Compound; Symmetry; Method; Remark; Result
ScMgAu₂; P4/mmm; DFT (LDA); doubtful; average vF 6.391 10⁵ m/s
niobium digermanide; I4/mmm; rSCAN; -; "density of states N(E) averaged over approximately EF ± 0.2 eV 0.295 states/eV per atom; average vF 7.311 10⁵ m/s"